Crystal & System & Method & Remark & Result \\
\hline
InGaZnO$_4$ (amorphous) & O atom (bonded to 1 In and 2 Ga; 3.32 Å from the defect) at an O vacancy (charge 0; the missing O was bonded to 2 In and 1 Zn; nearest metals In at 1.7 Å, In at 2.0 Å, Zn at 2.6 Å, Ga at 3.4 Å and Ga at 3.7 Å) & r2SCAN meta-GGA & such values missed their lab check; a learned potential made the glass & quadrupole coupling C_Q of ¹⁷O 5.54 MHz; field-gradient asymmetry η 0.14 \\
a-In–Ga–Zn–O with cation ratio In:Ga:Zn = 1:1:2 & O atom (bonded to 2 In and 1 Ga at 1.85 to 2.20 Å), defect-free, quenched sample 4 & r2SCAN with semicore states & such values missed their lab check; a learned potential made the glass & quadrupole coupling C_Q of ¹⁷O 5.03 MHz \\
a-In–Ga–Zn–O with cation ratio In:Ga:Zn = 3:1:2 & O atom (bonded to 2 In and 2 Zn; 3.14 Å from the defect) at interstitial H (charge -1; as a hydroxyl; nearest metals Ga at 2.4 Å, In at 2.6 Å, Zn at 2.7 Å, In at 2.7 Å and In at 2.9 Å) & HSE06 on r2SCAN geometries & such values missed their lab check; a learned potential made the glass; metals trap two of the electrons, and in HSE06 such forms are almost never as stable as charge +1; includes a lasting rearrangement of the glass & quadrupole coupling C_Q of ¹⁷O 1.33 MHz \\
a-In–Ga–Zn–O with cation ratio In:Ga:Zn = 1:2:1 & O atom (bonded to 3 In and 1 Ga; 3.71 Å from the defect) at interstitial H (charge +1; as a hydroxyl; nearest metals In at 2.5 Å, Ga at 2.5 Å, In at 2.6 Å, Ga at 3.0 Å and Ga at 3.0 Å) & LAK on r2SCAN geometries & such values missed their lab check; a learned potential made the glass; includes a lasting rearrangement of the glass & quadrupole coupling C_Q of ¹⁷O -1.99 MHz \\
amorphous Ga2O3 & O atom (bonded to 3 Ga; 2.70 Å from the defect) at an O vacancy holding one H (charge -1; as H on metal; the missing O was bonded to 3 Ga; nearest metals Ga at 1.3 Å, Ga at 1.6 Å, Ga at 2.6 Å, Ga at 3.5 Å and Ga at 3.5 Å) & LAK on r2SCAN geometries & such values missed their lab check; a learned potential made the glass; metals trap two of the electrons, and in HSE06 such forms are almost never as stable as charge +1 & quadrupole coupling C_Q of ¹⁷O 4.74 MHz \\
a-In–Ga–Zn–O with cation ratio In:Ga:Zn = 5:1:3 & O atom (of a hydroxyl; neighbours Ga at 1.84 Å (which has 4 O), Zn at 2.14 Å (5 O), In at 2.28 Å (4 O); H at 1.026 Å; 1.03 Å from the defect) at interstitial H (charge -1; as a hydroxyl; nearest metals Ga at 2.4 Å, Ga at 2.6 Å, Zn at 2.6 Å, In at 2.7 Å and In at 2.8 Å) & r2SCAN meta-GGA & such values missed their lab check; a learned potential made the glass; it may ionize in a larger cell; metals trap two of the electrons, and in HSE06 such forms are almost never as stable as charge +1; includes a lasting rearrangement of the glass & quadrupole coupling C_Q of ¹⁷O -4.49 MHz; field-gradient asymmetry η 0.39 \\
a-In–Ga–Zn–O with cation ratio In:Ga:Zn = 4:2:3 & O atom (bonded to 3 In and 1 Ga; 2.78 Å from the defect) at an O vacancy holding two H (charge +2; as one H on metal and a hydroxyl; the missing O was bonded to 3 In and 1 Zn; nearest metals In at 2.0 Å, Zn at 2.1 Å, In at 2.3 Å, In at 2.7 Å and Ga at 3.1 Å) & HSE06 on r2SCAN geometries & such values missed their lab check; a learned potential made the glass & quadrupole coupling C_Q of ¹⁷O 2.22 MHz \\
amorphous In-Ga oxide (In:Ga = 1:2) & O atom (bonded to 1 In and 3 Ga at 1.86 to 2.16 Å), defect-free, quenched sample 1 & LAK on r2SCAN geometries & such values missed their lab check; a learned potential made the glass & quadrupole coupling C_Q of ¹⁷O 2.48 MHz \\
non-crystalline In-Zn oxide of metal composition In:Zn = 1:3 & O atom (of a hydroxyl; neighbours Zn at 2.08 Å (which has 4 O), Zn at 2.09 Å (4 O), In at 2.32 Å (5 O); H at 0.974 Å; 0.97 Å from the defect) at an O vacancy holding two H (charge +2; as one H on metal and a hydroxyl; the missing O was bonded to 3 In and 1 Zn; nearest metals Zn at 2.1 Å, In at 2.1 Å, In at 2.2 Å, In at 2.7 Å and Zn at 2.8 Å) & HSE06 on r2SCAN geometries & such values missed their lab check; a learned potential made the glass & quadrupole coupling C_Q of ¹⁷O -5.84 MHz; field-gradient asymmetry η 0.37 \\
amorphous In-Zn oxide (In:Zn = 1:5) & O atom (bonded to 4 Zn at 1.96 to 2.08 Å), defect-free, quenched sample 2 & HSE06 on r2SCAN geometries & such values missed their lab check; a learned potential made the glass; the sign means little, as η is near 1 & quadrupole coupling C_Q of ¹⁷O -2.22 MHz \\
non-crystalline In-Ga oxide of metal composition In:Ga = 1:5 & O atom (bonded to 3 Ga; 3.69 Å from the defect) at interstitial H (charge +1; as a hydroxyl; nearest metals Ga at 2.3 Å, Ga at 2.4 Å, Ga at 2.5 Å, Ga at 2.8 Å and Ga at 3.4 Å) & HSE06 on r2SCAN geometries & such values missed their lab check; a learned potential made the glass; includes a lasting rearrangement of the glass & quadrupole coupling C_Q of ¹⁷O 6.27 MHz \\
a-In–Ga–Zn–O with cation ratio In:Ga:Zn = 2:1:3 & O atom (bonded to 2 In, 1 Ga and 1 Zn; to 1 In, 1 Ga and 2 Zn without the defect; 2.58 Å from the defect) at an O vacancy holding one H (charge +1; as H on metal; the missing O was bonded to 2 In and 2 Zn; nearest metals In at 1.9 Å, Zn at 1.9 Å, In at 2.4 Å, Zn at 2.4 Å and Zn at 3.7 Å) & LAK on r2SCAN geometries & such values missed their lab check; a learned potential made the glass; the sign means little, as η is near 1 & quadrupole coupling C_Q of ¹⁷O -3.47 MHz \\
non-crystalline In-Ga oxide of metal composition In:Ga = 1:1 & O atom (bonded to 1 In and 2 Ga; 2.98 Å from the defect) at an O vacancy (charge +2; the missing O was bonded to 1 In and 3 Ga; nearest metals In at 2.0 Å, Ga at 2.3 Å, Ga at 2.5 Å, Ga at 2.6 Å and Ga at 2.9 Å) & HSE06 on r2SCAN geometries & such values missed their lab check; a learned potential made the glass & quadrupole coupling C_Q of ¹⁷O 5.67 MHz \\
In$_2$O$_3$ (amorphous) & O atom (bonded to 3 In; 3.86 Å from the defect) at interstitial H (charge -1; as H on metal; nearest metals In at 1.9 Å, In at 1.9 Å, In at 2.7 Å, In at 2.7 Å and In at 3.4 Å) & r2SCAN meta-GGA & such values missed their lab check; a learned potential made the glass; usually not the lowest form at this charge; includes a lasting rearrangement of the glass & quadrupole coupling C_Q of ¹⁷O 4.59 MHz; field-gradient asymmetry η 0.46 \\
a-In–Ga–Zn–O with cation ratio In:Ga:Zn = 4:1:1 & O atom (bonded to 3 In and 1 Zn; 2.96 Å from the defect) at an O vacancy holding two H (charge 0; as two H on metals; the missing O was bonded to 2 In, 1 Ga and 1 Zn; nearest metals Ga at 2.0 Å, In at 2.4 Å, Zn at 2.4 Å, In at 2.5 Å and In at 3.2 Å) & LAK on r2SCAN geometries & such values missed their lab check; a learned potential made the glass & quadrupole coupling C_Q of ¹⁷O 1.57 MHz \\
a-In–Ga–Zn–O with cation ratio In:Ga:Zn = 2:1:1 & O atom (bonded to 2 In and 1 Ga; 2.77 Å from the defect) at interstitial H (charge -1; as H on metal; nearest metals Zn at 1.6 Å, In at 2.1 Å, Ga at 2.7 Å, Zn at 2.8 Å and In at 3.2 Å) & HSE06 on r2SCAN geometries & such values missed their lab check; a learned potential made the glass; usually not the lowest form at this charge & quadrupole coupling C_Q of ¹⁷O 4.48 MHz \\
a-In–Ga–Zn–O with cation ratio In:Ga:Zn = 1:3:6 & O atom (bonded to 2 Ga and 1 Zn at 1.86 to 1.98 Å), defect-free, quenched sample 4 & r2SCAN meta-GGA & such values missed their lab check; a learned potential made the glass & quadrupole coupling C_Q of ¹⁷O 5.00 MHz; field-gradient asymmetry η 0.18 \\
a-In–Ga–Zn–O with cation ratio In:Ga:Zn = 3:1:1 & O atom (neighbours In at 2.09 Å (which has 5 O), In at 2.12 Å (5 O), In at 2.12 Å (5 O); 2.35 Å from the defect) at an O vacancy (charge 0; the missing O was bonded to 3 In and 1 Ga; nearest metals In at 1.7 Å, Ga at 1.7 Å, In at 2.6 Å, In at 2.8 Å and In at 3.5 Å) & HSE06 on r2SCAN geometries & such values missed their lab check; a learned potential made the glass & quadrupole coupling C_Q of ¹⁷O 5.00 MHz; field-gradient asymmetry η 0.55 \\
amorphous In-Ga-Zn oxide (In:Ga:Zn = 1:1:4) & O atom (bonded to 3 In and 1 Zn at 2.08 to 2.27 Å), defect-free, quenched sample 3 & HSE06 on r2SCAN geometries & such values missed their lab check; a learned potential made the glass; the sign means little, as η is near 1 & quadrupole coupling C_Q of ¹⁷O 2.26 MHz \\
a-In–Ga–Zn–O with cation ratio In:Ga:Zn = 1:3:2 & O atom (bonded to 2 Ga and 1 Zn; 3.97 Å from the defect) at an O vacancy holding one H (charge -1; as H on metal; the missing O was bonded to 3 Ga and 1 Zn; nearest metals Ga at 2.0 Å, Ga at 2.2 Å, Ga at 2.4 Å, Zn at 2.4 Å and Ga at 3.0 Å) & r2SCAN meta-GGA & such values missed their lab check; a learned potential made the glass; it may ionize in a larger cell; metals trap two of the electrons, and in HSE06 such forms are almost never as stable as charge +1; includes a lasting rearrangement of the glass & quadrupole coupling C_Q of ¹⁷O 5.11 MHz; field-gradient asymmetry η 0.83 \\